With r²SCAN, we obtain for an In atom (bonded to 4 O; 3.06 Å from the defect) at interstitial H (charge +1; as a hydroxyl; nearest metals In at 2.5 Å, Ga at 2.5 Å, Zn at 2.9 Å, In at 2.9 Å and In at 3.1 Å) in a-InGaZnO (In:Ga:Zn = 5:1:3) (remark: not checked against measurements; a learned potential made the glass; includes a lasting rearrangement of the glass; without the cell's charged background, about 0.2 eV higher per unit of positive charge; with the core hole its sign may differ) an initial-state indium 1s core-electron binding energy minus its mean value in the film without defects of 0.03 eV and an initial-state chemical shift of the In 1s XPS binding energy from the same atom's defect-free value of -0.06 eV.